* alpha-PbO2-type GeO₂ (Pbcn), under +4.5% shear between [010] and [100]: PET-MAD-S 1.6 (machine-learned potential) ΔE vs. the undeformed cell 9.934 meV/atom, stress in shear 7.699 GPa
* InGaO3 (Cmc21), +1.5% uniaxial strain along [100], other dimensions held: MACE-MPA-0+D3(BJ) (machine-learned potential) ΔE vs. the undeformed cell 1.963 meV/atom, uniaxial stress (+ tensile, − compressive) 3.247 GPa
* C₃Si₂Ti (P3m1), (101̄0) in-plane biaxial strain of +1%: r²SCAN ΔE vs. the undeformed cell 3.119 meV/atom, avg. in-plane stress (+ = tension) 4.495 GPa
* BaCa₂P₂ (P3̄m1), +3% uniaxial strain parallel to [112̄0]: MS-PBEl ΔE vs. the undeformed cell 4.563 meV/atom, uniaxial stress (+ tensile, − compressive) 1.516 GPa
* Ba₂CaO₃S₃Zn₃ (R3), (0001) in-plane biaxial strain of -3%: MACE-MPA-0 (machine-learned potential) ΔE vs. the undeformed cell 13.07 meV/atom, avg. in-plane stress (+ = tension) -3.499 GPa
* wurtzite CdS, -1.5% uniaxial strain parallel to [11̄00]: DFT-LDA ΔE vs. the undeformed cell 0.832 meV/atom, uniaxial stress (+ tensile, − compressive) -0.726 GPa
* Ga₃In₃SSe₅ (Cm), (001) biaxial strain, ε∥ = +1.5%, ε⊥ = 0: SevenNet-0+D3(BJ) (machine-learned potential) ΔE vs. the undeformed cell 2.333 meV/atom, avg. in-plane stress (+ = tension) 0.888 GPa
* S₃TeZn₄ (R3m), -4.5% strain along the [0001] axis, no transverse cell relaxation: PET-OMAD-S (machine-learned potential) ΔE vs. the undeformed cell 17.72 meV/atom, uniaxial stress (+ tensile, − compressive) -6.105 GPa
* M-O₄TaY, +3% uniaxial strain parallel to [100]: r2SCAN+SOC ΔE vs. the undeformed cell 5.535 meV/atom, uniaxial stress (+ tensile, − compressive) 4.186 GPa
* rock-salt BaTe, (001) in-plane biaxial strain of -0.75%: WC ΔE vs. the undeformed cell 1.377 meV/atom, avg. in-plane stress (+ = tension) -0.693 GPa
* O₄SiSn (Cmmm), (001) in-plane biaxial strain of -1.5%: DFT-LDA ΔE vs. the undeformed cell 6.137 meV/atom, avg. in-plane stress (+ = tension) -6.815 GPa
* CGe₃Sn₂ (P3m1), (101̄0) in-plane biaxial strain of -1.2%: MACE-MPA-0 (machine-learned potential) ΔE vs. the undeformed cell 2.071 meV/atom, avg. in-plane stress (+ = tension) -1.229 GPa
* 3R-MoSe₂ (R3m), -3% strain along the [112̄0] axis, no transverse cell relaxation: GFN1-xTB (tight binding) (remark: doubtful: it relaxed to a cell whose proportions differ from the given one's by over 8%) ΔE vs. the undeformed cell 7.705 meV/atom, uniaxial stress (+ tensile, − compressive) -4.264 GPa
* SiSn (P6₃mc), (0001) in-plane biaxial strain of -0.5%: GGA-PBEsol ΔE vs. the undeformed cell 0.617 meV/atom, avg. in-plane stress (+ = tension) -0.740 GPa
* GeSb₂Te₄ (R3m), under +0.75% shear between [11̄00] and [0001]: optB86b-vdW ΔE vs. the undeformed cell 0.073 meV/atom, stress in shear 0.107 GPa
* MgPt2In (I4/mmm), +3% biaxial strain in the (001) plane: SevenNet-l3i5 (machine-learned potential) ΔE vs. the undeformed cell 10.67 meV/atom, avg. in-plane stress (+ = tension) 2.967 GPa